First-principles data

Calculations on K2TlAsI6 (R3) with r2SCAN+D4 yield a volume of 43.3 Å³/atom.